When AgPt7 in Fm-3m, cubic is calculated with GGA-PBE, the crystal density is 19.39 g/cm^3, the cohesive energy is 5.16 eV per atom and the total density of states (TDOS) at E_F is 1.36 per eV per atom.
We ran r2SCAN+rVV10 on SrTiO3 in R-3c and found that its formation energy is -3.5 eV per atom. As measured, SrTiO3 (Pm-3m) has a formation enthalpy of -1672.4 kJ/mol (298 K).
When 4H-SiC co-doped with Al (10^20.2 cm⁻³) and N (10^19 cm⁻³) and grown at 2200 °C with an anion share of 1 is calculated with our DFT code (r2SCAN), the log10 p (cm^-3) is 19.72, the log₁₀ solid solubility (cm⁻³) is 20.66 and the chemical potential excess over saturation is -0.505 eV.
We ran G₀W₀@r2SCAN on CdMgSe4Si in I-4, tetragonal and found that its minimum direct band gap E_g (G0W0 on r2SCAN) is 3.45 eV and its lowest direct bandgap relative to the fundamental bandgap (one-shot GW from r2SCAN) is 0.09 eV.
When AlN: AlN with 3 H added, in charge state +1, structure b7c409 is calculated with our DFT code (PBEsol), the energy relative to the starting structure is 0.84 eV.
We ran r²SCAN on BrInO in Pmmn, orthorhombic and found that its electron DOS mass is 0.29 m_e, its lightest principal electron mass is 0.26 m_e, its largest principal value of the conduction-band effective mass tensor is 0.33 m_e, its energy separation to the next conduction band at the CBM is 2.59 eV, its hole density-of-states effective mass is 4.98 m_e and its smallest principal effective mass of holes is 0.50 m_e.
When Cs2PdPt2S4 in Fddd, orthorhombic is calculated with r2SCAN+rVV10, the magnetization M is 0.0 μ_B/atom.
When ruthenium (0001) with an overlayer of copper (strain −1.5%, temperature 230 °C, pressure 3 Pa) is calculated with VASP (RPBE) (remark: counted from water less hydrogen), the ΔE(O*) is 0.83 eV.
When Ag4BaS3 in R-3m, rhombohedral is calculated with r2SCAN+rVV10, the cell volume per atom is 22 A^3/atom.
We ran r2SCAN+rVV10 on CdCl6Sn in P312, trigonal and found that its formation energy is -1.3 eV per atom.
When GaAs: GaAs with 3 As removed, in charge state −1, structure bb0fcb is calculated with our DFT code (PBEsol), the energy relative to the starting structure is -0.01 eV.
When BF(N1CC1)2 at a temperature of 400 °C is calculated with B3LYP-D3(BJ) saddle energies with OrbMol vibrations in transition-state theory, the common logarithm of the selectivity for the oxide surface is 1.02.
We ran r2SCAN+rVV10 on AsO5Th3 in C2/m, monoclinic and found that its magnetization M is 0.0 μ_B/atom.
We ran GGA-PBEsol on the (110) InP substrate covered with 2 atomic planes of MgS followed by Pd and found that its log10 of the midgap density of states is 13.41 per eV and cm², its interfacial separation energy is 1.25 J/m² and its pinning factor S is 0.48.
When the (110) surface of Cu3TaTe2Se2 in Cmm2 is calculated with r2SCAN+D4, the surface energy per unit area is 0.5 J/m².
We ran r2SCAN+rVV10 on Cl6LiMg2Na in C2/m, monoclinic and found that its cell volume per atom is 22 A^3/atom.
We ran r2SCAN+rVV10 on EuZn2Sb2 in P-3m1 and found that its crystal density is 6.75 g/cm^3, its energy above the convex hull of competing phases is -14 meV atom⁻¹, its cohesive energy is 2.86 eV per atom and its total density of states (TDOS) at E_F is 0.12 per eV per atom.
When the (010) face of BCMo2 in Cmcm, orthorhombic is calculated with learned potential, on a structure that it relaxed and DFT didn't, the E_ads(N) (MLIP relaxation and energy) is 0.18 eV.
We ran r²SCAN on the (01-11) face of Cu2P2Th in P-3m1, trigonal and found that its surface energy per unit area is 0.7 J/m².
We ran GGA-PBEsol on the (110) InP substrate covered with 3 atomic planes of MgS followed by La and found that its interfacial separation energy is 1.20 J/m².
When Cs2NaSbCl6 double perovskite in Fm-3m is calculated with HSE, the calculated min. direct gap is 4.07 eV.
When the Si–CH2–Si dimer capped with H3C on the left and H on the right and strained by +1.5% is calculated with VASP (PBE, half hole), the Si 2p chemical shift for the left atom is 0.68 eV and the right-atom Si 2p core level shift is 0.45 eV.
We ran GGA-PBE on CoGa5Hf in P4/mmm, tetragonal and found that its formation energy is -0.3 eV per atom.
We ran GGA-PBE on the (111) face of Os2Y in Fd-3m, cubic and found that its surface energy per unit area is 2.0 J/m².